Simulation summary

crystal, space group, system, functional, remark, result
monoclinic IGZO, "P2/m, No. 10", "N_O–V_O, an ordered alloy", HSE06 hybrid DFT, -, metastable charge-state transition level (+3/+2) referenced to the VBM 0.42 eV; metastable charge-state transition level (+3/+2) under the CBM 2.57 eV; metastable charge-state transition level (+1/0) referenced to the VBM 2.97 eV; metastable charge-state transition level (+1/0) under the CBM 0.02 eV; metastable charge-state transition level (0/-1) referenced to the VBM 2.76 eV; metastable charge-state transition level (0/-1) under the CBM 0.22 eV
triclinic Co-In compound CoIn2(11-1) surface, "P-1, No. 2", "In-terminated, with Co beneath", r2SCAN meta-GGA, -, on-site magnetic moment μ of the outermost Co atoms 1.59 μ_B
α-Al2O3, R-3c, Ca on Al's site next to Ge on Al's site, HSE06 hybrid DFT, some electrons of Ca_Al–Ge_Al(-3) may be the host's own, net spin moment at charge -3 1 μ_B
orthorhombic sodium copper zirconium sulfide (NaCuZrS3), "Cmcm, No. 63", "V_S defect, site 8f at 0 0.37 0.56, in the growth that favours it most", r²SCAN with HSE06 band edges, -, charge-state +2 formation energy (EF at the VB maximum) 0.15 eV; charge-state 0 formation energy (EF at the VB maximum) 2.42 eV
β-lithium orthotantalate, "C2/c, No. 15", small electron polaron, r2SCAN meta-GGA, -, polaron stabilization energy 1.01 eV; trap level below the conduction band edge 2.45 eV; distortion energy E_dist 1.44 eV
tetragonal copper mercury gallium telluride (CuHg2GaTe4), "I-4, No. 82", "(001) facet, terminated by half a layer of CuHg, with 2 Te beneath", r²SCAN+rVV10, -, mean specific surface energy 0.54 J/m^2; mean direction-averaged surface stress (tensile positive) 0.3 N/m
tetragonal silver cadmium indium selenide (AgCd2InSe4), "I-42m, No. 121", V_Cd defect, r²SCAN+rVV10 with HSE06 band edges, further charges may be stable, charge-state transition level (-1/-2) referenced to the VBM 0.66 eV; charge-state transition level (-1/-2) under the CBM 0.53 eV
brannerite-type zinc metavanadate, -, "Vac_V defect, in the growth that favours it most", r²SCAN with HSE06 band edges, further charges may be stable, formation energy for EF in the middle of the band gap 5.15 eV